r2SCAN+rVV10 predicts that a free-standing (1̄11) slab of monoclinic (P21/c) Hf₀.₅Zr₀.₅O₂ with 5 cation layers (Hf/Zr alternating plane by plane, after adsorption of 1 NH₃ per side per 44 Å² cell) (remark: not checked against measurements) has a surface stress along the cell's 6.73 Å edge (positive if tensile) of 3.94 N/m, a surface stress perpendicular to the cell's 6.73 Å edge (positive if tensile) of 2.50 N/m and a magnitude of the shear surface stress along the cell's 6.73 Å edge of 0.34 N/m.